SrPd₄Ag₂ [I4/mmm]; r²SCAN; unscreened plasma energy of free electrons: 3.91 eV; least unscreened plasma energy over polarisations: 3.66 eV; lowest plasmon: 6.76 eV; plasmonic quality −ε1/ε2 at 633 nm: 0.10; sunlight absorbed by an opaque piece: 44 %; daylight through a 10 nm film: 35 %
Ta₂InB [P6₃/mmc]; r²SCAN; unscreened plasma energy of free electrons: 3.48 eV; lowest plasmon: 19.18 eV; sunlight absorbed by an opaque piece: 49 %; daylight through a 10 nm film: 28 %; width of hyperbolic range: 0.00 eV; mean interband ε2 from 800 to 2500 nm: 29
Ca₅RhPd₂ [Pbam]; r²SCAN; unscreened plasma energy of free electrons: 2.77 eV; least unscreened plasma energy over polarisations: 2.58 eV; lowest plasmon: 9.41 eV; plasmonic quality −ε1/ε2 at 633 nm: 0.28; sunlight absorbed by an opaque piece: 44 %; daylight through a 10 nm film: 37 %
Nb₅Si₃ [I4/mcm]; r²SCAN; unscreened plasma energy of free electrons: 3.71 eV; least unscreened plasma energy over polarisations: 3.65 eV; lowest plasmon: 20.47 eV; sunlight absorbed by an opaque piece: 43 %; daylight through a 10 nm film: 25 %; width of hyperbolic range: 0.00 eV
BaYAu₂Sb₂ [P3̄m1]; r2SCAN+rVV10; unscreened plasma energy of free electrons: 2.41 eV; least unscreened plasma energy over polarisations: 1.02 eV; lowest plasmon: 11.67 eV; sunlight absorbed by an opaque piece: 55 %; daylight through a 10 nm film: 24 %; width of hyperbolic range: 0.00 eV
Sc₄SnN₃ [P6₃/mmc]; r²SCAN; unscreened plasma energy of free electrons: 3.39 eV; least unscreened plasma energy over polarisations: 1.59 eV; lowest plasmon: 13.29 eV; plasmonic quality −ε1/ε2 at 633 nm: 0.33; sunlight absorbed by an opaque piece: 49 %; daylight through a 10 nm film: 48 %
BaSc₂Bi₂S [P4/mmm]; r2SCAN+rVV10; unscreened plasma energy of free electrons: 2.90 eV; least unscreened plasma energy over polarisations: 2.38 eV; lowest plasmon: 10.39 eV; sunlight absorbed by an opaque piece: 56 %; daylight through a 10 nm film: 29 %; width of hyperbolic range: 0.00 eV
Y2Au7Al12 [P-3]; r²SCAN; unscreened plasma energy of free electrons: 4.05 eV; least unscreened plasma energy over polarisations: 3.45 eV; lowest plasmon: 14.86 eV; plasmonic quality −ε1/ε2 at 633 nm: 0.17; sunlight absorbed by an opaque piece: 37 %; daylight through a 10 nm film: 19 %
YRh₃ [R3̄m]; r²SCAN; unscreened plasma energy of free electrons: 3.91 eV; least unscreened plasma energy over polarisations: 3.43 eV; lowest plasmon: 9.96 eV; plasmonic quality −ε1/ε2 at 633 nm: 0.45; sunlight absorbed by an opaque piece: 32 %; daylight through a 10 nm film: 18 %
BaTi₃Bi₄ [Fmmm]; r2SCAN+rVV10; unscreened plasma energy of free electrons: 2.30 eV; least unscreened plasma energy over polarisations: 0.50 eV; lowest plasmon: 13.05 eV; plasmonic quality −ε1/ε2 at 633 nm: 0.00; sunlight absorbed by an opaque piece: 48 %; daylight through a 10 nm film: 29 %
CoNiZn₂ [I4/mmm]; r²SCAN; unscreened plasma energy of free electrons: 3.91 eV; least unscreened plasma energy over polarisations: 3.40 eV; lowest plasmon: 14.58 eV; plasmonic quality −ε1/ε2 at 633 nm: 0.44; sunlight absorbed by an opaque piece: 39 %; daylight through a 10 nm film: 29 %
Zr₅Ru₄Ga [P4/mmm]; r²SCAN; unscreened plasma energy of free electrons: 2.88 eV; least unscreened plasma energy over polarisations: 2.48 eV; lowest plasmon: 14.08 eV; sunlight absorbed by an opaque piece: 43 %; daylight through a 10 nm film: 19 %; width of hyperbolic range: 0.00 eV